With HISS, we obtain for an O vacancy near the interface of monoclinic HfO2(001) on amorphous SiO2 (2.0 Å into the amorphous SiO2 from interface 1, at a site bonded to 2 Si, Fermi level at the VBM of monoclinic HfO2, against O2 molecules) (remark: one site in one model; not checked against measurements) a defect formation energy in charge state +2 of -3.97 eV and a defect formation energy in charge state +1 of 0.98 eV.